Computed values

ordered ZrIn0.8Al0.2 (P4/mmm, no. 123) / DFT-r2SCAN / interband ε2 at 3 eV: 16 / interband ε2 at 5 eV: 12
Cs3V2Cl9 (P63/mmc, no. 194) / r²SCAN+U+rVV10 / magnetic moment per atom: 0.0 Bohr magnetons per atom
DyAuSn (P63mc, no. 186) / DFT-r2SCAN / volume-normalized absorption cross section of a small nanosphere in water (400–700 nm): 10 μm²/μm³ / volume-normalized absorption cross section of a small nanosphere in water (700–1350 nm): 2.5 μm²/μm³
WCr2Rh9 (R3m, no. 160) / DFT-r2SCAN / volume dependence of the magnetic moment, ∂ln m/∂ln V: 1.56 / hydrostatic bulk modulus: 256 GPa
TiTaMo2 (Fm-3m, no. 225) / DFT-r2SCAN / plasma energy ħω_p: 7.83 eV / √⟨v_F²⟩: 5.63 ×10⁵ m/s / ρ·λ: 4.99 ×10⁻¹⁶ Ω m²
La3Ag2Al7 (R-3m, no. 166) / DFT-r2SCAN / bulk modulus K: 80 GPa
BiAsS3 (Pnma) / r²SCAN+rVV10 shifted to the HSE06 gap / refractive index in the long-wavelength limit: 3.61 / ε∞: 13.0 / refractive index at 589 nm: 4.48 / optical birefringence (λ → ∞): 0.444 / optical anisotropy Δn (589 nm): 0.767 / direct absorption edge (α = 1 μm⁻¹): 1.64 eV
Ca2In3Bi3 (Pmmm, no. 47) / r²SCAN+rVV10 / elastic tensor component C44: 10.4 GPa / elastic tensor component C55: 16.7 GPa / elastic tensor component C66: 19.0 GPa
C4H3N2O3PZn (P21/c, no. 14) / r²SCAN+rVV10 / bulk modulus K: 30 GPa
YRh4CuSn2 (R-3m) / DFT-r2SCAN / ħω_p (intraband, unscreened): 3.68 eV / lowest of the three principal unscreened plasma energies: 2.55 eV / energy of the lowest plasmon mode: 13.91 eV / solar absorptivity of the opaque material: 48 % / VLT (10 nm film): 24 % / bandwidth of hyperbolic dispersion: 0.00 eV
K2ScCrSe4 (P2/m, no. 10) / r²SCAN+rVV10 shifted to the HSE06 gap / refractive index at 589 nm for light polarized nearly perpendicular to the ab plane: 2.63 / nb(589 nm): 3.17 / principal refractive index at 589 nm (3° from a): 3.20
La4GaSi3 (Pmm2, no. 25) / DFT-r2SCAN / plasma energy ħω_p: 2.37 eV / √⟨v_F²⟩: 3.35 ×10⁵ m/s / ρ·λ: 32.5 ×10⁻¹⁶ Ω m² / ωp,min: 0.94 eV / Drude plasma energy (maximum over directions): 3.64 eV / product of bulk resistivity and mean free path (ρ0λ) along the optimal axis: 14.5 ×10⁻¹⁶ Ω m²
Sr5InAl8 (R-3m, no. 166) / DFT-r2SCAN / lightness in the CIE L*a*b* color space: 80 / CIELAB a*: -2 / CIE b*: -3 / chroma C*: 4
NaNiHP2O7 (P-1, no. 2) / r²SCAN+U / average QTAIM charge of Na: 0.90 e / average QTAIM charge of Ni: 1.45 e / average QTAIM charge of H: 0.66 e / average QTAIM charge of P: 3.88 e / average QTAIM charge of O: -1.54 e
BaCu4P10 (R3m) / r²SCAN shifted to the HSE06 gap / refractive index perpendicular to the c axis at 589 nm: 3.62 / n (E ∥ c, λ = 589 nm): 3.64
Sr2Ir2Al (Immm) / DFT-r2SCAN / plasma energy ħω_p: 3.87 eV / √⟨v_F²⟩: 6.08 ×10⁵ m/s / ρ·λ: 21.6 ×10⁻¹⁶ Ω m² / ωp,min: 2.47 eV / Drude plasma energy (maximum over directions): 4.45 eV / product of bulk resistivity and mean free path (ρ0λ) along the optimal axis: 17.5 ×10⁻¹⁶ Ω m²